| Compound | Symmetry | Functional | Result |
|---|---|---|---|
| KAuCl2 | R-3m | DFT (LDA) | effective mass of electrons 0.68 m_0 |
| hcp Au | P63/mmc | HSE12s | mean density of states in a window of roughly ±0.2 eV centred on EF 0.241 states/eV per atom; Fermi velocity averaged over the Fermi surface 16.11 10⁵ m/s |